Calculated properties

1. an interstitial N2 molecule in amorphous In-Ga-Zn oxide (In:Ga:Zn = 1:3:2): HISS (remark: a learned potential made the glass; not checked against measurements; a lower hop is often missed; one hop doesn't show how mobile it is) standard deviation of the lowest single-hop N2 migration barrier over void-adjacent sites in charge state 0 0.94 eV
2. an interstitial O2 molecule in amorphous In-Ga-Zn oxide (In:Ga:Zn = 2:1:1): HISS (remark: a learned potential made the glass; not checked against measurements; only 4 of 8 sites gave a value; it may sooner change its charge at most sites; a lower hop is often missed; one hop doesn't show how mobile it is; the sites that gave a value needn't be typical) standard deviation of the lowest single-hop O2 migration barrier over void-adjacent sites in charge state 0 0.91 eV
3. interstitial H2 molecule in amorphous In-Ga-Zn oxide (In:Ga:Zn = 2:2:1): DD-PBE0 (remark: a learned potential made the glass; not checked against measurements) standard deviation of the lowest single-hop H2 migration barrier over void-adjacent sites in charge state 0 0.11 eV